cubic TiN(100)/orthorhombic perovskite NaMgF3(001) stack by r²SCAN+rVV10 (remark: this method failed a lab check: work of separation) -> work of separation 0.941 J/m²
Pm-3m Ti3AlC(100) on Fm-3m NaBr(100) by r²SCAN+rVV10 (remark: this method failed a lab check: work of separation) -> work of separation 0.834 J/m²
rock-salt NaI(100)/cubic BP(100) stack by r²SCAN+rVV10 -> work of separation 0.343 J/m², shortest distance across 2.94 Å, interface dipole -0.749 eV
I41/amd TiO2(112) on I-42m Cu2ZnGeS4(001) by r²SCAN+rVV10 with HSE06 band edges -> valence offset (film less substrate) -2.71 eV, conduction offset (film less substrate) -0.780 eV
cubic C(100)/trigonal CaMg2N2(10-11) stack, lattice match 3 by r²SCAN+rVV10 -> work of separation 0.850 J/m², shortest distance across 2.27 Å, interface dipole 1.57 eV
vertical HfSSe/PdS2 heterostructure of monolayers by HSE06 with r²SCAN's spin-orbit shift -> theoretical lower sheet's gap 2.21 eV, theoretical upper sheet's gap 1.41 eV
stack of two CdPSe3 monolayers by r²SCAN+rVV10 (remark: this method failed a lab check: work of separation) -> work of separation 0.250 J/m²
rock-salt NaI(100)/cubic KBr(100) stack by r²SCAN+rVV10 -> work of separation 0.370 J/m², shortest distance across 3.12 Å, interface dipole 0.903 eV